InGaZnO4 in a low-density amorphous state at 5.24 g/cm³, Zn atom (bonded to 4 O at 1.91 to 2.02 Å) (the lower in coupling of 2 such), non-defective cell, melt-quench realization 7
functional: r²SCAN with semicore states
remark: such values missed their lab check; a learned potential made the glass
⁶⁷Zn quadrupolar coupling constant C_Q: -20.9 MHz